amorphous-phase InGaZnO₄, O atom (bonded to 2 In, 1 Ga and 1 Zn at 1.87 to 2.37 Å), defect-free, quenched sample 4
functional: LAK on r²SCAN geometries
remark: such values missed their lab check; a learned potential made the glass
quadrupole coupling C_Q of ¹⁷O: 2.41 MHz